Calculations on the aqueous ligand exchange [VCl(H<sub>2</sub>O)<sub>5</sub>]²⁺ + Cl⁻ → [VCl<sub>2</sub>(H<sub>2</sub>O)<sub>4</sub>]⁺ + H<sub>2</sub>O with ωB97M-V/SMD//B3LYP-D4 with 12 explicit outer waters (remark: this method missed its lab check; the method's mean absolute error on like measurements is 1.8 log units) yield a common logarithm of the equilibrium binding constant at 25 °C of -1.5 and a standard Gibbs free energy of reaction at 25 °C of 8.5 kJ mol⁻¹.

Calculations on an ordered monolayer of the carboxylic acid C12H24O2 (R-COOH → RCOO* + ½ H2, R = undecyl) on clean ruthenium (0001) surface (molecules packed at 5.29 per nm², 1 to a cell) with r²SCAN+rVV10 on rev-vdW-DF2 geometries (remark: not checked against measurements) yield a SAM formation energy per molecule vs the unfunctionalized surface and gas-phase precursor (negative if exothermic) of -2.26 eV and a WF of the uncoated surface of 5.16 eV.

Calculations on the removal of one surface atom as Al(g) on initially bare Al(110), after adsorbing 17.8 F per nm² (0.90 nm² cell) with RPBE//r²SCAN+rVV10 (remark: not checked against measurements; a rebuilt layer, which a real surface needn't reach; an upper bound) yield a lowest removal energy found among the sites, with any ligands supplied by the surface of 3.45 eV.

Calculations on Os substituting for W at the (112) coherent twin boundary in tungsten [Im-3m] with PBEsol on r²SCAN geometries (remark: not checked against measurements) yield an E<sub>seg</sub> at the site nearest the fault plane, negative for binding of -0.442 eV and a ΔE<sub>seg</sub> (most favorable site near the fault, negative = segregation favored) of -0.535 eV.

Calculations on an O atom (bonded to 3 In and 1 Zn; 3.39 Å from the defect) at interstitial H (charge +1; as a hydroxyl; nearest metals In at 2.8 Å, In at 2.8 Å, Ga at 2.8 Å, In at 2.9 Å and Ga at 2.9 Å) in low-density a-InGaZnO<sub>4</sub> (ρ = 4.75 g/cm³) with HSE06 on r²SCAN geometries (remark: such values missed their lab check; a learned potential made the glass; the sign means little, as η is near 1) yield a ¹⁷O C_Q of -1.70 MHz.

With HSE06, we obtain for a H interstitial defect in zinc blende Si<sub>0.5</sub>Ge<sub>0.5</sub> [F-43m] (chemically ordered alloy, total spin moment of 0 μ_B in the +1 charge state and 1 μ_B in the 0 charge state, with the 0 state in a metastable geometry) (remark: one charge is never the lowest (negative U); such values missed their lab check) a luminescence band width at 0 K for capture of an electron by the defect with charge +1 of 0.07 eV and a PL FWHM (0 K, hole capture, initial charge 0) of 0.10 eV.

Calculations on the reaction IrI2* → IrI* + I* on Ir(111) with r²SCAN+rVV10//rev-vdW-DF2 (remark: the same calculation in rev-vdW-DF2 missed its lab check) yield a reaction barrier measured from the adsorbed reactant of 0.33 eV.

Calculations on In-doped Ta(110) with 0.25 ML In substituted in the surface layer with RPBE (remark: the added element's arrangement is assumed) yield a vacuum work function of 4.28 eV.

With HSE06, we obtain for Re_Mo + H adatom pair in a suspended 2H-MoS<sub>2</sub> monolayer (remark: a hybrid suits the metal reservoir poorly; not checked against measurements) a formation energy when neutral (from hcp Re, H2 gas and bcc Mo) of 2.64 eV.

Calculations on atomic Br adsorbed on bare anatase TiO2(101) (0.86 adsorbates per nm²) with r²SCAN+rVV10 yield an energy cost of deforming the surface to its adsorbed geometry of 0.12 eV, an interaction energy of the strained adsorbate and surface in the distortion/interaction analysis of -0.69 eV, an adsorption energy contribution from nonlocal vdW correlation of -0.15 eV, an adsorption ΔZPE of 0.01 eV and a maximum adsorbate vibrational wavenumber (harmonic approximation) of 105 cm⁻¹.

Calculations on a two-atom system of uncharged Br and Ru in free space (lowest state identified, atoms colliding head-on, vs. initial relative kinetic energy) with scalar-relativistic r²SCAN (remark: not checked against measurements) yield a closest-approach distance at 1000 eV of 0.639 Å and a closest-approach distance at 3000 eV of 0.4607 Å.

Calculations on the gas-phase ligand exchange TiBr4 + AlH(CH3)2 → TiHBr3 + Al(CH3)2Br with CCSD(T)//ωB97X-D3(BJ) (remark: not checked against measurements) yield an enthalpy of reaction at 298 K of 7.2 kJ mol⁻¹.